Computed values

The band of the free S-H stretch of hydrogen-bonded SH2 bonded to Zn (one mode per cell) at the reacting site after the step S-H* + HfCl4 → S-HfCl3* + HCl on ZB ZnS(110) at a coverage of 1 H2S per top-layer Zn (2/3 as H2S*, 1/3 as SH* + H*) (1.2 nm² cell) was studied in r2SCAN+rVV10 (remark: the product may have lower forms), where its mean length of the stretching bonds equals 1.349 Å and its Cartesian force constant between the bond's two atoms (along the bond) equals 24.0 eV/Å². Within PBEsol ΔSCF on r2SCAN+rVV10 geometries, a C atom (in C12H29N3Ta; bonded to 3 H and C; one of 7 alike) of the adsorbed product of the step O-H* + Ta(NtBu)(NEt2)3 → O-Ta(NtBu)(NEt2)2* + HNEt2 on monoclinic ZrO2(-111) hydroxylated to 4.5 bridged OH groups/nm² (coverage 0.75 per nm²) (remark: not checked against measurements; the product may have lower forms) is found to have a core-level C 1s binding-energy shift (relative to C bonded to 3 H and C in gaseous Ta(NtBu)(NEt2)3, C-C 1.53 Å) of -0.45 eV. gaseous GeCl (name: chlorogermylidyne radical) was studied in binary-encounter-Bethe (BEB) theory on G0W0 levels//ωB97X-D3(BJ) (remark: this method missed its lab check), where its peak total electron-impact ionization cross section equals 7.74 Å². Within DFT-LDA, Pca2₁ HfO2 with 12.5% Ti on the cation sites ((111) film at 0% biaxial strain, one quasi-random Hf28Ti4O64 cell, uniform polarization reversal with the polar and spacer layers swapping roles) (remark: the same calculation in r2SCAN+rVV10 missed its lab check; real films switch at far lower fields) is found to have an intrinsic coercive field from the path's steepest slope (forward) of 13.6 MV/cm and an intrinsic coercive field from the path's steepest slope (backward) of 12.2 MV/cm. the reaction Co(iPr-amd)2* → Co(CH3CH(CH3)NC(CH3)NC(CH3)CH3)(iPr-amd)* + H* on Co/Si-terminated CoSi(100) precovered with 2.6 CH3 per nm² (1.56 nm² cell, iPr-amd: N,N'-diisopropylacetamidinate) was studied in r2SCAN+rVV10//rev-vdW-DF2 (remark: the same calculation in rev-vdW-DF2 missed its lab check on clean surfaces' barriers; a bond is so stretched that an adsorbate may be little more than its pieces; the energy of spin polarization is rev-vdW-DF2's; the barrier may be far too high, as the path may not begin at the reactant's lowest pose; the slab's lower magnetic state isn't used; may be bound too weakly, as this method favours another spin), where its activation barrier from the adsorbed reactant equals 1.17 eV. Within r2SCAN-D4/SMD//B3LYP-D4, neutral Si–O bond hydrolysis in Si(OSiH3)2(OH)–OH (SiO2 cluster model) in water (3 further explicit waters, in pure water, associative path) (remark: this method missed its lab check) is found to have a Gibbs energy barrier at 25 °C (largest rise from the reactants or any minimum reached first) of 77.5 kJ/mol and a log10 of the Eyring rate per bond in s⁻¹ (25 °C, in pure water) of -0.8. Within HSEsol, a complex of a Nb atom occupying a Hf lattice site and a Sc atom occupying a Hf lattice site (NbHf–ScHf) in monoclinic hafnium(IV) oxide (P2_1/c) (in its lowest form at each charge) (remark: not checked against measurements) is found to have a relaxation volume (charge +1, Fermi level at the valence band top) of -3.5 Å³ and a relaxation volume (charge +1, Fermi level at the conduction band bottom) of -1.7 Å³. Within r2SCAN+rVV10, the reaction I(g) → I(surface) on initially bare Rh(100), after adsorbing 3.5 I per nm² (1.15 nm² cell) (remark: this method missed its lab check; its electronic state is in doubt; r2SCAN+rVV10's magnetism here may be an artefact) is found to have a mean reaction energy (from zero up to this coverage) of -4.05 eV.